RPBE gives Cu→Al substitution (Cu in place of Al) at the Σ3 (111)[1$\bar{1}$0] symmetric tilt GB in CsCl-structure NiAl (one solute atom per 0.57 nm²) (remark: not checked against measurements) a solute segregation energy to the energetically preferred site from a substitutional site in bulk NiAl (negative if bound) of 0.02 eV.